First-principles data

compound & system & theory & remark & result \\
\hline
Nb2Co7 & (001) surface slab, ~12 Å thick, outermost Co replaced by Ni & HSE06 hybrid DFT & - & calculated energy band gap 0.0 eV \\
MgSiO3 post-perovskite & substitutional In impurity at the Si site (In_Si), site fraction 1/12 & BEEF-vdW & doubtful: the moment doesn't fit the electron count, so bands are partly filled on this k-mesh & cell spin magnetic moment 0.687 μB; max. atomic spin moment ms 0.036 μB \\